formula	case	method	remark	result
the reaction Mo((CH3)3CN)2(N(CH3)2)2* → Mo((CH3)3CN)2(N(CH3)2)* + N(CH3)2* on Mo(111)	-	rev-vdW-DF2	this method puts whole depositions too far uphill	reaction energy (each species adsorbed separately) -1.78 eV
the reaction cyclo[CCCH2CH2CH(O)CHCH2CH2]* → cyclo[CCCH2CH2CCH(O)CH2CH2]* + H* on Ir(211)	-	rev-vdW-DF2	not checked against measurements	reaction energy (each species adsorbed separately) -0.05 eV
reaction HI* → H* + I* on Ni/Si-terminated NiSi(010) (axes b < a < c)	-	RPBE//rev-vdW-DF2	not checked against measurements	reaction energy (each species adsorbed separately) -1.49 eV
bare Pt(111)	reaction Ru(dmbd)(CO)3 → C9H9O3Ru* + H* (by C-H scission; Ru(dmbd)(CO)3 = tricarbonyl(2,3-dimethylbutadiene)ruthenium), 1.07 nm² cell	RPBE//r2SCAN+rVV10	not checked against measurements; its electronic state is in doubt	reaction energy (from the separated reactants to the adsorbed products) 0.01 eV
clean ruthenium (0001) surface	reaction [C2H5O]* + MoO2Cl2 → Cl* + [C2H5O]MoO2Cl at a full inhibitor layer of ethanol (bound by EtOH → C2H5O* + ½ H2; 5.7 per nm²), 1.57 nm² cell	r2SCAN+rVV10	not checked against measurements	reaction energy (from the separated reactants to the adsorbed products) -1.22 eV; reaction energy (from the separated reactants to the separated products) -0.09 eV
(3 NH₂ + 1 NH₃) per 4 top Al atoms on AlN(0001)	reaction N-H* + Ru(EtCp)(dmpd) → N-Ru(EtCp)* + Hdmpd (Ru(EtCp)(dmpd) = (2,4-dimethylpentadienyl)(ethylcyclopentadienyl)ruthenium), 1.00 nm² cell	HSE06-D3(BJ)//r2SCAN+rVV10	not checked against measurements; the gaseous product is hardly bound there; the polar slab has an unscreened field	reaction energy (from the separated reactants to the adsorbed products) 1.75 eV
methylated a-SiO₂ (SiOCH model) with 2.8 Si-CH₃ and 1.4 OH per nm²	reaction [C2H3O2]* + Ru(cymene)(chd) → [C2H3O2]Ru(cymene)* + chd (Ru(cymene)(chd) = (1,3-cyclohexadiene)(p-cymene)ruthenium) at a full inhibitor layer of acetic acid (bound by AcOH + OH* → C2H3O2* + H2O; 0.7 per nm²), 1.45 nm² cell	rev-vdW-DF2//r2SCAN+rVV10	not checked against measurements; one patch of a glass that a learned potential made; the slab may have a lower form	reaction energy (from the separated reactants to the separated products) 2.10 eV
cleavage of bromine from surface-bound AlHBr₂, with AlHBr and Br both staying adsorbed, on Al₃Ta(110) terminated by aluminum	-	RPBE//rev-vdW-DF2	this method puts whole depositions too far uphill	reaction energy (each species adsorbed separately) 0.44 eV